At the HSE06 hybrid DFT level, CsK3Cl4 [Cmmm] (+3% biaxial strain in the (010) plane) (remark: without LO-TO splitting) shows an ω_max(Γ) of 153 cm^-1.
At the DFT (PBEsol) level, GeSiO4 [Cmmm] (-1% biaxial strain parallel to (001)) (remark: without LO-TO splitting) shows an ω_max(Γ) of 892 cm^-1.